Computed values

P21/c monoclinic phase of ZrO2 with Ba dopants at 9.38% of cation sites and charge-neutralizing O vacancies at 4.69% of sites, stress-free, one quasi-random Zr29Ba3O61 cell
functional: HSE
remark: not checked against measurements
mean optical dielectric constant: 4.40

La,Nb-codoped polar orthorhombic ZrO2 (Pca2₁) with 3.12% La and 3.12% Nb on the cation sites, stress-free, one quasi-random Zr30LaNbO64 cell
functional: r²SCAN+rVV10
remark: not checked against measurements
mean optical dielectric constant: 5.09

monoclinic (P21/c) Hf0.5Zr0.5O2 where Y and Gd occupy 3.12% and 3.12% of the cation sites and compensating vacancies occupy 1.56% of the O sites, stress-free, one quasi-random Hf15Zr15YGdO63 cell
functional: GGA-PBEsol
remark: not checked against measurements
mean optical dielectric constant: 5.03

undoped tetragonal ZrO2 (P42/nmc) with charge-uncompensated vacancies on 3.12% of O sites, clamped to the polar phase's (001) plane at 0% biaxial strain, in its own lowest orientation, Zr32O62 cell
functional: r²SCAN
remark: not checked against measurements
mean optical dielectric constant: 5.50